methylated amorphous SiO2 (a model of SiOCH), with 2.8 Si-CH3 and 1.4 OH per nm², ethanethiol adsorbed, 1.45 nm² cell by transition-state theory on r²SCAN+rVV10 (remark: not checked against measurements; one patch of a glass that a learned potential made; the slab may have a lower form) -> Arrhenius desorption activation energy of the intact molecule at 250 °C 0.51 eV, lg(A/s⁻¹) for desorption of the undissociated molecule, T = 250 °C 16.0, log10 of the molecular desorption rate constant in s⁻¹ at 150 °C 9.9, log10 of the molecular desorption rate constant in s⁻¹ at 250 °C 11.1, log10 of the molecular desorption rate constant in s⁻¹ at 350 °C 11.9, log10 of the molecular desorption rate constant in s⁻¹ at 450 °C 12.4